Calculated properties

| compound | space group | case | functional | remark | result | measured |
|---|---|---|---|---|---|---|
| CoRuTiGe | F-43m | neutral Vac_{Co} center, 32-atom cell, from the pure elements | PBEsol | - | formation enthalpy 0.2 eV | - |
| Zn2SiO4-V | Imma | Cu substituting for Zn (site 2 of 3), 1 in 8 | r2SCAN0 | - | calculated largest spacing between adjacent energy levels near the Fermi level 5.084 eV; calculated energy gap between occupied and unoccupied states 5.084 eV; M_tot per cell 1 Bohr magnetons; largest on-site spin moment 0.817 Bohr magnetons | undoped Zn2SiO4 (willemite, R-3): band gap = 5.4 eV |
| CuBaAs | P213 | (001) face, 9.9 Å film | PBEsol | - | IP 3.0 eV | - |
| Sc4ZrTi3Co8 | Pm-3m | - | PBEsol | - | incompressibility 149 GPa | - |
| Pd12Zr3Sc | P4/mmm | - | r2SCAN | - | unit-cell parameter a 3.990 Å; cell length c 15.97 Å | - |
| NiAlGe | F-43m | Co substituting for Ni, 1 in 8 | HSE06 | - | energy of substitution 1.0 eV | - |
| YZr2Cu9 | R-3m | neutral Cu vacancy (site 2 of 3), 36-atom cell, from the pure elements | PBEsol | - | formation enthalpy 1.1 eV | - |
| potassium trivanadate | P21/m | Li_{K} center, 1 in 4 | r2SCAN | - | unit-cell parameter a 5.038 Å; b-axis lattice constant 8.351 Å; cell length c 7.595 Å; doped-site bond distance d_avg, averaged over the 6 nearest neighbours 2.368 Å; relative variation of the volume per atom -1.403 % | - |
| MoLu2O6 | I-42m | Y_{Lu} center, 1 in 8 | PBEsol | - | calculated largest spacing between adjacent energy levels near the Fermi level 3.327 eV; calculated energy gap between occupied and unoccupied states 3.327 eV | - |
| LuH2Br | - | neutral Vac_{Br} center in a sheet, 32-atom cell | r2SCAN+rVV10 | - | electron affinity 3.5 eV | - |
| SnGa3Ba2 | Pmm2 | neutral Sn_{Ga} center (next to 2 Ga and 1 Sn), 24-atom cell, from the pure elements | PBEsol | - | formation enthalpy -0.2 eV | - |
| Bi2AuSr | P4/nmm | (100) face, 4.7 Å film | r2SCAN+SOC | doubtful: it includes the strain energy of another functional's geometry | γ_surf 0.4 J m⁻² | - |
| TiWNb2C4 | R3m | neutral Ti_{W} center, 32-atom cell | r2SCAN | - | DOS within ~0.4 eV of EF 0.310 states/eV per atom | - |
| Ti2WSiC4 | P3m1 | (11-20) face, 6.5 Å film | r2SCAN | - | γ_surf 2.0 J m⁻² | - |
| ordered GaP0.4Sb0.6 | Imm2 | - | r2SCAN | - | mean atomic volume 25 Å³/atom | - |
| Zn2Ag3Mg3 | Immm | (100) face, 8.3 Å film | HSE06 | - | workfunction 3.7 eV | - |
| InAgFr2Cl6 | Fm-3m | neutral Vac_{Fr} center, 40-atom cell | r2SCAN | - | calculated largest spacing between adjacent energy levels near the Fermi level 1.645 eV; calculated energy gap between occupied and unoccupied states 0.000 eV | - |
| Ag2Rb2GeS4 | C2/c | Cd_{Ag} center (site 1 of 2), 1 in 8 | r2SCAN | - | energy of substitution 0.8 eV | - |
| NbGaF6 | Fm-3m | (001) surface, 9.0 Å film | PBEsol | - | γ_surf 0.0 J m⁻² | - |
| FeMoTi2 | P4/mmm | (110) face, 8.5 Å film | LDA | - | workfunction 4.6 eV | - |
| BaCu2AgIn | I4mm | - | PET-OMat-S (machine-learned potential) | - | highest Γ-point phonon frequency of the simulation cell 169.2 cm⁻¹ | - |
| silver | Fm-3m | (311) face, 7.3 Å film | r2SCAN | - | γ_surf 1.0 J m⁻² | Ag (Fm-3m): mean surface energy = 1.14 J/m² |
| TaSi7C8 | R3m | N_{C} center (site 7 of 8), 12.5% N | HSE03 | - | DOS within ~0.4 eV of EF 0.093 states/eV per atom | - |
| V2BiYO8 | I-4m2 | (100) face, 7.2 Å film | r2SCAN+rVV10 | - | IP 7.5 eV | - |
| InTi2N | R3m | (11-20) face, 4.6 Å film | HISS | - | calculated band gap 0.0 eV | bulk InTi2N (Cr2AlC type, P63/mmc): band gap = 0 eV (a metal, no gap) |
| Ru4WTi5 | P4/mmm | (101) face, 9.0 Å film | HSE12 | doubtful: it includes the strain energy of another functional's geometry | γ_surf 3.2 J m⁻² | - |
| Nb4Mo3Cr | P4/mmm | (110) surface, 6.7 Å film | SOGGA | doubtful | DOS within ~0.2 eV of EF 1.075 states/eV per atom; electron spin polarization in an energy window around EF 6.85 % | - |
| ordered AlP0.25As0.75 | P3m1 | (11-20) face, 4.0 Å film | HISS | - | IP 6.5 eV | - |
| NbLaBa2O6 | C2/m | Zn_{Nb} center, 1 in 4 | r2SCAN | - | energy of substitution 11.0 eV | - |
| InAlP2 | Cm | - | vdW-DF-C09 | - | calculated band gap 1.5 eV | Al0.5In0.5P (alloy, F-43m): smallest direct gap = 2.61 eV (film, 6e+17 carriers per cm³, p-type cladding layer in laser structure, photoreflectance) |
| SrLiAs | Pnma | - | PBEsol | - | incompressibility 42 GPa | - |
| CoTi2 | I4/mcm | (100) face, 8.7 Å film | r2SCAN | - | γ_surf 2.3 J m⁻² | - |